Simulation summary

According to Quantum ESPRESSO (PBE, unrelaxed), L1_2 Al3Ti at Ti richness 0.65 has a share of {100} facets of 22.5 % and a mean work function of 4.28 eV.
At the DFT code (PBE, five facets) level, CuPd (B2) at Pd richness 1 shows a share of {100} facets of 8.83 %, a share of the leading facets of 63.1 %, a spread of the work function of 133 meV and a mean surface stress of 1.40 N/m.